formula	case	method	remark	result
B4 zinc oxide	(N_O + V_O) complex, charge 0, spin 1/2, about Cs symmetry, nucleus: O with 4 Zn at 1.97 to 1.99 Å, 3.78 Å from the atom with the most spin	HSE06	this charge is never the stable one	principal ¹⁷O hyperfine value (smallest in size) -16.3 MHz; principal ¹⁷O hyperfine value (middle in size) -16.3 MHz; principal ¹⁷O hyperfine value (largest in size) -28.8 MHz; core-polarization part of the isotropic ¹⁷O hyperfine coupling 3.11 MHz
amorphous Al2O3 on amorphous InGa3Zn2O8	O atom (bonded to 1 Al at 1.84 Å and 2 In at 2.09 to 2.17 Å; 1.9 Å into the amorphous InGa3Zn2O8 from the interface) in a stack	r²SCAN ΔSCF on HSE06 geometries	atoms' shifts narrowly missed their lab check; one small model of the interface	core-level O 1s binding-energy shift (relative to the mean line inside the amorphous InGa3Zn2O8) -0.81 eV